Calculated properties

HSE06 on r²SCAN+rVV10 geometries predicts that 5-layer WS2 with AbA BcB AbA CaC AcA stacking (atomic planes listed from the bottom, A/B/C for anions and a/b/c for cations) (remark: not checked against measurements) has a conduction band minimum relative to the vacuum above (at K) of -3.803 eV, a share of the conduction band minimum on layer 1 from the bottom of 0.00 %, a share of the conduction band minimum on layer 2 from the bottom of 0.00 %, a share of the conduction band minimum on layer 3 from the bottom of 0.00 %, a share of the conduction band minimum on layer 4 from the bottom of 100 % and a share of the conduction band minimum on layer 5 from the bottom of 0.00 %.
r²SCAN+rVV10 predicts that the removal of one surface atom as MoBr4(g) on Mo(110) + 7.2 Br/nm² (adsorbed on the bare surface) (in-plane supercell area: 0.84 nm2) (remark: not checked against measurements; an upper bound) has a removal energy (at the easiest site found, with any ligands taken from the surface) of 9.39 eV.
transition-state theory with Eckart tunneling on PBE0-D3(BJ)//ωB97X-D3(BJ) gives the gas-phase ligand exchange Si(CH3)3(N(CH3)2) + Si2H6 → SiH(CH3)3 + CH3N(CH3)SiH2SiH3 (remark: not checked against measurements) a log10 of the rate constant in cm³ molecule⁻¹ s⁻¹ (100 °C, high-pressure limit) of -31.6, a log10 of the rate constant in cm³ molecule⁻¹ s⁻¹ (200 °C, high-pressure limit) of -28.3, a log10 of the rate constant in cm³ molecule⁻¹ s⁻¹ (300 °C, high-pressure limit) of -26.1 and a log10 of the rate constant in cm³ molecule⁻¹ s⁻¹ (400 °C, high-pressure limit) of -24.5.
r²SCAN+rVV10 on rescaled r²SCAN geometries predicts that F bound to the Al vacancy in titanium aluminum nitride TiAlN2 in I41/amd, tetragonal (F next to 1 Al and 2 Ti and 4 N, one Ti atom moved from its own site to a site of Al) (remark: not checked against measurements; the lone vacancy reconstructs, with one Ti atom moved from its own site to a site of Al) has a binding energy of interstitial F to the vacancy (positive if they attract, without zero-point energy) of 1.43 eV and a binding energy of interstitial F to the vacancy (positive if they attract, with zero-point energy from r2SCAN) of 1.42 eV.
r²SCAN predicts that a Ga atom (bonded to 5 O; 2.61 Å from the defect) at an O vacancy (charge +2; the missing O was bonded to 1 In and 2 Ga; nearest metals Ga at 2.1 Å, In at 2.1 Å, Ga at 2.2 Å, Ga at 2.6 Å and Ga at 3.4 Å) in amorphous ternary oxide containing indium and gallium in a mole ratio of 1 to 2 (remark: not checked against measurements; a learned potential made the glass; includes a lasting rearrangement of the glass; without the cell's charged background, about 0.2 eV higher per unit of positive charge; with the core hole its sign may differ) has an initial-state Ga 1s binding-energy shift (relative to its element's mean in the defect-free film) of 0.44 eV and an initial-state Ga 1s binding-energy shift (relative to the same atom without the defect) of 0.15 eV.
PW6B95-D3(BJ)//ωB97X-D3(BJ) predicts that the gas-phase reaction WF6 + cyclo[CH2SiH2CH2SiH2] → W(CH2SiH2CH2SiH2F)F5 (second reactant: a molecular model of a carbosilane ring of two Si; surface modeled: a low-k organosilicate) (remark: not checked against measurements) has a reaction enthalpy at 298 K of -68.1 kJ/mol.
PBEsol ΔSCF on r²SCAN+rVV10 geometries predicts that a surface Hf atom (bonded to 6 O, and to N of the adsorbate; 1.5 Å below the adsorbate-free surface's top heavy atom) beside intact adsorbed ZrCp(NMe2)3 on HfO2(-111) (monoclinic, hydroxylated, 2.3 terminal OH nm⁻² + 2.3 bridging OH nm⁻²) (adsorbed at a surface density of 0.76 × 10¹⁴ per cm²) (remark: its lab check passed, but had no case like this; less sure for a transition metal in a compound) has a core-level Hf 4f7/2 binding-energy shift (relative to the substrate's own line) of 0.07 eV.
r²SCAN + one-dimensional multiphonon theory with HSE06 coupling gives the point defect C_i in 4H-SiC (total magnetic moment 2 μB for q = 0 and 1 μB for q = -1, metastable configuration at q = -1) (remark: the spin is unsure; such values missed their lab check badly, and real capture can be far faster) a direct multiphonon capture cross-section at 300 K (electron capture at charge 0) of 1.3e-15 cm².
LAK on r²SCAN geometries predicts that an O atom (bonded to 4 In; 3.70 Å from the defect) at an O vacancy holding two H (charge +2; as one H on metal and a hydroxyl; the missing O was bonded to 4 In; nearest metals In at 2.1 Å, In at 2.2 Å, In at 2.3 Å, In at 2.3 Å and In at 3.4 Å) in amorphous In-Ga-Zn oxide (In:Ga:Zn = 10:1:1) (remark: such values missed their lab check; a learned potential made the glass) has a quadrupole coupling C_Q of ¹⁷O of 2.58 MHz.
B3LYP-D4/C-PCM gives the second transition state in the aqueous cleavage of the Si-O bond of Si(OPO(OH)2)(OSiH3)2-OSiH3 (a cluster model of SiO2) by HF2⁻ (3 further explicit waters, etchant at 1 mol/L, associative path; at this point: 2 H transfers) a Si-O distance (bond to the leaving group) of 1.864 Å and a magnitude of the imaginary frequency of 366 cm-1.
ωB97M-V without VV10//ωB97X-D3(BJ) gives gaseous AlEt2 (name: diethylaluminium) a dipole moment of 0.39 D.
DD-r²SCAN predicts that the point defect Li_Zr in m-ZrO2 (spin-polarized, total moment 0 μB at charge state -1 and 1 μB at charge state -2) (remark: one charge is never the lowest (negative U)) has a mass-weighted displacement ΔQ between the charge states (-1/-2) of 6.22 amu^½ Å and a largest displacement of an atom between the charge states (-1/-2) of 0.88 Å.
HSE06//r²SCAN+rVV10 gives the reaction H(g) → H(surface) on H-covered diamond(100) at 7.9 H atoms/nm², starting from the clean (2×1) symmetric-dimer surface (in-plane supercell area: 1.01 nm2) (remark: r2SCAN+rVV10 missed its lab check on metals; r2SCAN+rVV10's magnetism here may be an artefact) a mean reaction energy (from zero up to this coverage) of -4.38 eV.
r²SCAN+rVV10 predicts that N2O adsorbed on hydroxylated β-Ga2O3(010), with 5.8 terminal OH and 5.8 bridging OH per nm² (coverage 0.73 per nm², intact) (remark: not checked against measurements) has an adsorption energy (negative if bound) of -0.41 eV.
HSE06 on r²SCAN geometries gives an O atom (bonded to 4 In; 3.78 Å from the defect) at interstitial H (charge -1; as a hydroxyl; nearest metals Zn at 2.5 Å, In at 2.6 Å, In at 2.8 Å, In at 2.9 Å and In at 2.9 Å) in amorphous In-Zn oxide (In:Zn = 5:1) (remark: such values missed their lab check; a learned potential made the glass; it may ionize in a larger cell; metals trap two of the electrons, and in HSE06 such forms are almost never as stable as charge +1; includes a lasting rearrangement of the glass) a quadrupole coupling C_Q of ¹⁷O of 3.01 MHz.
LAK on r²SCAN geometries gives an O atom (bonded to 1 In and 2 Ga; 2.63 Å from the defect) at interstitial H (charge -1; as H on metal; nearest metals Ga at 1.6 Å, In at 2.5 Å, In at 2.7 Å, Ga at 3.2 Å and Ga at 3.3 Å) in amorphous indium gallium zinc oxide with an atomic ratio of In:Ga:Zn = 3:2:1 (remark: such values missed their lab check; a learned potential made the glass; usually not the lowest form at this charge; includes a lasting rearrangement of the glass) a quadrupole coupling C_Q of ¹⁷O of 4.55 MHz.